Calculated properties

With r²SCAN molecular dynamics, we obtain for one impact of a neutral 25 eV Ar atom on β-Si₃N₄(0001) surface with 6.0 OH/nm² and 6.0 NH/nm² (incident along the normal, aimed at a point 0.1 Å from the highest Si atom, on a line that passes 0.96 Å from O 1.2 Å above the top and 1.84 Å from H 1.1 Å above the top, slab at 0 K, depths below the host's highest atom, negative above it) (remark: the total energy wasn't well conserved; one trajectory, not a mean) a gain in potential energy (at 38.8 fs) of 14.74 eV, a gain in potential energy (at 61.3 fs) of 15.45 eV, a gain in potential energy (at 79.3 fs) of 11.93 eV, a gain in potential energy (at 94.2 fs) of 10.66 eV, a gain in potential energy (at 107.4 fs) of 8.21 eV and a gain in potential energy (at 120.9 fs) of 8.59 eV.
Calculations on the recoil ejection of Cl from the surface of monoclinic ZrO₂(-111), starting from the bare surface, with 2 Cl put in place of O at 0.8 per nm² (kick along the outward normal to the Cl atom, which has 2 Cl-Zr bonds to the surface and lies 0.16 Å below the highest atom, 1.33 nm² cell at 0 K, one trajectory after a recoil of 6.208 eV) with r²SCAN molecular dynamics yield a gain in potential energy (at 85.04 fs) of 4.36 eV.
With r²SCAN molecular dynamics, we obtain for the recoil ejection of F from the surface of initially bare Al(110), then modified (added F: 4.4 per nm²) (kick along the outward normal to the F atom, which has 1 F-Al bond to the surface and is outermost, 0.90 nm² cell at 0 K, one trajectory after a recoil of 8.506 eV) a gain in potential energy (at 6.01 fs) of 1.65 eV, a gain in potential energy (at 13.02 fs) of 3.55 eV, a gain in potential energy (at 20.02 fs) of 4.75 eV, a gain in potential energy (at 30.24 fs) of 5.76 eV, a gain in potential energy (at 42.34 fs) of 6.39 eV and a gain in potential energy (at 55.81 fs) of 6.53 eV.
Calculations on the recoil ejection of HfF3 from the surface of fluorinated m-HfO₂(001) with a bridging-F coverage of 7.6 nm⁻², subsequently modified by exchanging O for 2 F at 0.9 nm⁻² (kick along the outward normal to the group HfF3 as a whole with ligands that it shared with its neighbours, which has 4 Hf-O and 3 F-Hf bonds to the surface and whose Hf lies 2.30 Å below the highest atom, 1.06 nm² cell at 0 K, one trajectory after a recoil of 23.94 eV) with r²SCAN molecular dynamics (remark: may be off, as the trajectory didn't conserve energy well) yield a gain in potential energy (at 109.7 fs) of 10.69 eV, a gain in potential energy (at 132.56 fs) of 12.28 eV, a gain in potential energy (at 155.92 fs) of 13.73 eV, a gain in potential energy (at 183.44 fs) of 14.69 eV, a gain in potential energy (at 214.03 fs) of 15.00 eV and a gain in potential energy (at 246.94 fs) of 15.30 eV.
With r²SCAN molecular dynamics, we obtain for the recoil ejection of Br from the surface of initially clean Si(100)-p(2×2) (asymmetric dimers) with 10.2 Br/nm² added (kick along the outward normal to the Br atom, which has 1 Br-Si bond to the surface and is outermost, 1.18 nm² cell at 0 K, one trajectory after a recoil of 3.014 eV) a gain in potential energy (at 21.94 fs) of 0.41 eV, a gain in potential energy (at 41.2 fs) of 0.79 eV, a gain in potential energy (at 72.99 fs) of 1.51 eV, a gain in potential energy (at 112.74 fs) of 2.09 eV, a gain in potential energy (at 220.06 fs) of 2.38 eV and a gain in potential energy (at 295.57 fs) of 2.17 eV.
With r²SCAN molecular dynamics, we obtain for the recoil ejection of Nb from the surface of uncovered Nb(100) substrate (kick along the outward normal to the Nb atom, which has 9 Nb-Nb bonds to the surface and is outermost, 0.87 nm² cell at 0 K, one trajectory after a recoil of 7.7 eV) a gain in potential energy (at 142.44 fs) of 6.46 eV, a gain in potential energy (at 178.44 fs) of 6.54 eV and a gain in potential energy (at 226.44 fs) of 6.92 eV.
Calculations on the recoil ejection of O from the surface of bare wurtzite ZnO(10-10) (kick along the outward normal to the O atom, which has 4 O-Zn bonds to the surface and lies 0.99 Å below the highest atom, 1.34 nm² cell at 0 K, one trajectory after a recoil of 8.016 eV) with r²SCAN molecular dynamics yield a gain in potential energy (at 5.56 fs) of 0.65 eV, a gain in potential energy (at 11.4 fs) of 1.41 eV, a gain in potential energy (at 16.59 fs) of 2.46 eV, a gain in potential energy (at 23.8 fs) of 4.40 eV, a gain in potential energy (at 33.14 fs) of 5.58 eV and a gain in potential energy (at 42.72 fs) of 6.06 eV.
With r²SCAN molecular dynamics, we obtain for the recoil ejection of B from the surface of free h-BN monolayer in vacuum (kick 25° from the outward normal at a random open azimuth to the B atom, which has 3 B-N bonds to the surface and is outermost, 4.06 nm² cell at 0 K, one trajectory after a recoil of 21.0 eV) a gain in potential energy (at 38.08 fs) of 16.95 eV and a gain in potential energy (at 50.62 fs) of 17.67 eV.
With r²SCAN molecular dynamics, we obtain for the recoil ejection of GaF from the surface of a-InGaZnO₄, initially bare, with O swapped for 2 F at 0.9 nm⁻² (kick along the outward normal to the group GaF as a whole with ligands that it shared with its neighbours, which has 3 Ga-O, 1 Ga-F and 1 F-In bonds to the surface and whose Ga lies 1.48 Å below the highest atom, 1.16 nm² cell at 0 K, one trajectory after a recoil of 17.18 eV) (remark: a learned potential made the glass) a gain in potential energy (at 8.75 fs) of 1.31 eV, a gain in potential energy (at 18.06 fs) of 2.75 eV, a gain in potential energy (at 27.95 fs) of 4.49 eV, a gain in potential energy (at 39.19 fs) of 6.42 eV, a gain in potential energy (at 51 fs) of 8.18 eV and a gain in potential energy (at 65.31 fs) of 9.69 eV.
With r²SCAN molecular dynamics, we obtain for the recoil ejection of Cu from the surface of initially clean Cu(111) surface with O at a coverage of 4.6 × 10¹⁴ cm⁻² (kick along the outward normal to the Cu atom, which has 9 Cu-Cu and 1 Cu-O bonds to the surface and lies 1.10 Å below the highest atom, 0.66 nm² cell at 0 K, one trajectory after a recoil of 6.947 eV) a gain in potential energy (at 104.3 fs) of 4.78 eV and a gain in potential energy (at 134.3 fs) of 5.74 eV.
With r²SCAN molecular dynamics, we obtain for the recoil ejection of WCl from the surface of initially clean W(110) surface with Cl at a coverage of 10.6 × 10¹⁴ cm⁻² (kick along the outward normal to the group WCl as a whole, which has 10 W-W bonds to the surface and whose W lies 2.38 Å below the highest atom, 0.85 nm² cell at 0 K, one trajectory after a recoil of 10.86 eV) a gain in potential energy (at 16.95 fs) of 0.97 eV, a gain in potential energy (at 35.48 fs) of 2.36 eV, a gain in potential energy (at 55.93 fs) of 4.32 eV, a gain in potential energy (at 77.99 fs) of 6.04 eV, a gain in potential energy (at 106 fs) of 7.34 eV and a gain in potential energy (at 141.72 fs) of 7.68 eV.